DFT results

ωB97X-D3(BJ) run on BBr(OH)2 + H2O → B(OH)3 + HBr protolysis transition state in the gas phase, on the singlet potential energy surface finished: interatomic distance R(H-Br) of the incipient bond = 1.95 angstrom, Mayer bond order between the bond-forming H and Br atoms = 0.32